Computed values

With HISS, we obtain for an O vacancy adjacent to 2 Y atoms substituted for 2 Hf atoms near the monoclinic HfO2(001)–amorphous SiO2 interface (d = 0.2 Å from interface 1 into m-HfO2) (remark: one site in one model; a metastable level in HSE06; the defect moves or rebonds away from this site; involves a charge at which the stack's own anions bond to each other; the same calculation in HSE06 missed its lab check) a transition level above valence band of monoclinic HfO2 (+2/+1) of 2.17 eV.